r2SCAN+rVV10 gives the band of the Si-O stretch of OH bonded to Hf and Si (one mode per cell) at the reacting site after the step Hf-O-H* + SiMe3(NMe2) → Hf-O-SiMe3* + HNMe2 (earlier: HfCl4 binds at O-H and loses Cl as HCl, then H2O replaces the grafted group's Cl with OH, releasing HCl (three times)) on α-cristobalite SiO2(101) with 4.9 single silanols per nm² (1.6 nm² cell) (remark: the product may have lower forms) a mean length of the stretching bonds of 1.665 Å, a Cartesian force constant between the bond's two atoms (along the bond) of 20.5 eV/Å² and a share of the named motion in the band of 68 %.
PBEsol gives the band of the antisymmetric Mo-F stretch of F bonded to Mo (mixed with the torsion of NH2 bonded to Si; one mode per cell) at the reacting site after the step N-MoF5* + NH3 → N-MoF4(NH2)* + HF (earlier: MoF6 binds at N-H and loses F as HF; one surface proton had also moved) on NH2/NH-terminated β-Si3N4(0001) (6.0 NH2 nm⁻², 6.0 NH nm⁻²) (A_cell = 1.5 nm²) (remark: the product may have lower forms) a mean length of the stretching bonds of 1.969 Å.
rev-vdW-DF2 predicts that the band of the C-H stretch of CH3 bonded to C (one mode per cell) at the reacting site after the step Pt(MeCp)Me3 → Pt(MeCp)Me2* + Me* on uncovered (110) face of molybdenum (A_cell = 1.1 nm²) (remark: other bonds also changed, which the equation doesn't show; the product may have lower forms) has a mean length of the stretching bonds of 1.105 Å.
rev-vdW-DF2 predicts that the band of the Si-Cl stretch of Cl bonded to Si (one mode per cell) at the reacting site before the step Cl* + H* → HCl(g) (at two bonded surface atoms (Si-Cl and Ge-H)) on otherwise H-covered Si(110) (1.3 nm² cell) has a mean length of the stretching bonds of 2.107 Å.
PBEsol predicts that the band of the W-O stretch of O bonded to Ga and W (mixed with the Ga-O stretch of O bonded to Ga and W; one mode per cell) at the reacting site before the step O-H* + O-WF5* → (O)2WF4* + HF (earlier: WF6 binds at O-H and loses F as HF) on amorphous InGaZnO4 with 6.9 OH per nm² (1.2 nm² cell) (remark: one small patch, and a learned potential made the glass) has a mean length of the stretching bonds of 1.802 Å.
PBEsol predicts that the band of the symmetric C-H stretch of CH3 bonded to Si (3 modes per cell) at the reacting site before the step Cl* + SiMe3* → SiMe3Cl (earlier: SiMe3Cl dissociates at its bond to Cl) on uncovered (111) face of iridium (A_cell = 1.0 nm²) has a mean length of the stretching bonds of 1.107 Å.
r2SCAN+rVV10 predicts that the band of the antisymmetric Al-O stretch of O bonded to three Al (one mode per cell) at the reacting site after the step O-SiMe3* + AlMe3 → O-AlMe2* + SiMe4 (earlier: SiMe3(NMe2) binds at O-H and loses NMe2 as HNMe2) on hydroxylated α-Al2O3(0001), with 15.3 bridging OH per nm² (1.4 nm² cell) (remark: the product may have lower forms) has a mean length of the stretching bonds of 1.787 Å and a Cartesian force constant between the bond's two atoms (along the bond) of 12.8 eV/Å².
r2SCAN+rVV10 predicts that the band of the symmetric Ru-C stretch of CH3 bonded to three Ru (one mode per cell) at the reacting site after the step GaMe3 → GaMe2* + Me* on uncovered (0001) face of ruthenium (A_cell = 1.0 nm²) (remark: the product may have lower forms) has a mean length of the stretching bonds of 2.290 Å and a Cartesian force constant between the bond's two atoms (along the bond) of 2.1 eV/Å².